DFT results

When a neutral H interstitial in Mg3Pd2Ag3 (P-62m) (24-atom cell) is calculated with DFT-PBEsol, the density of states N(E) averaged over approximately E<sub>F</sub> ± 0.4 eV is 0.312 states/eV per atom. When iron-site gallium (Ga<sub>Fe</sub>) (next to 9 Ni and 3 Pd) in Fe<sub>3</sub>CoPd<sub>2</sub>Ni<sub>6</sub> (Pm) (on 1 of 6 sublattice sites) is calculated with DFT (LDA), the density of states N(E) averaged over approximately E<sub>F</sub> ± 0.4 eV is 0.944 states/eV per atom, the spin polarization P close to the Fermi level is -47.59 %, the total spin magnetic moment of the cell is 24.66 Bohr magnetons and the maximum local spin moment is 2.807 Bohr magnetons. We ran DFT-PBEsol on germanium-site zinc (Zn<sub>Ge</sub>) in Ca<sub>3</sub>Ru<sub>4</sub>Ge<sub>4</sub> (I-43m) (on 1 of 12 sublattice sites) and found that its density of states N(E) averaged over approximately E<sub>F</sub> ± 0.4 eV is 0.565 states/eV per atom. We ran DFT-r2SCAN on Nb2W4C3N3 (P3m1) and found that its density of states N(E) averaged over approximately E<sub>F</sub> ± 0.4 eV is 0.251 states/eV per atom. We ran MS-B86bl on Cd substituting for Mg in Ba3Mg2Al7 (C2/m) (1 in 6) and found that its density of states N(E) averaged over approximately E<sub>F</sub> ± 0.4 eV is 0.421 states/eV per atom. When titanium-site niobium (Nb<sub>Ti</sub>) in Mg<sub>2</sub>TiIr<sub>5</sub>B<sub>2</sub> (P4/mbm) (on 1 of 4 sublattice sites) is calculated with DFT-r2SCAN, the density of states N(E) averaged over approximately E<sub>F</sub> ± 0.4 eV is 0.189 states/eV per atom. When a neutral tungsten-site vacancy (v<sub>W</sub>) (site 4 of 4) in VW<sub>4</sub>CN<sub>4</sub> (P3m1) (supercell size: 40 atoms) is calculated with BLYP, the density of states N(E) averaged over approximately E<sub>F</sub> ± 0.4 eV is 0.347 states/eV per atom. When scandium-site zirconium (Zr<sub>Sc</sub>) in CaScZn<sub>4</sub> (F-43m) (on 1 of 4 sublattice sites) is calculated with DFT-HSE06, the density of states N(E) averaged over approximately E<sub>F</sub> ± 0.4 eV is 0.433 states/eV per atom. When TaCo2Cu (P4/mmm) is calculated with DFT-PBEsol, the density of states N(E) averaged over approximately E<sub>F</sub> ± 0.4 eV is 0.293 states/eV per atom. When 4Hc-TaSe2 (P63mc) is calculated with rVV10, the density of states N(E) averaged over approximately E<sub>F</sub> ± 0.4 eV is 0.691 states/eV per atom. When tin-site aluminum (Al<sub>Sn</sub>) (site 2 of 2) in ZrNbSn<sub>2</sub>S<sub>8</sub> (Pm) (on 1 of 8 sublattice sites) is calculated with mBEEF, the density of states N(E) averaged over approximately E<sub>F</sub> ± 0.4 eV is 0.190 states/eV per atom. When a neutral yttrium antisite on the aluminum site (Y<sub>Al</sub>) (11-fold site) in YRhAl<sub>5</sub> (P4/mmm) (supercell size: 56 atoms) is calculated with r2SCAN+rVV10 (remark: doubtful), the density of states N(E) averaged over approximately E<sub>F</sub> ± 0.4 eV is 0.255 states/eV per atom.